DFT results

pyridine adsorbed on InP(100)-(2×2), ending in P dimers with one H each, molecularly adsorbed at 0.72 per nm²; r2SCAN+rVV10; shortest bond from adsorbate N to surface In 2.58 Å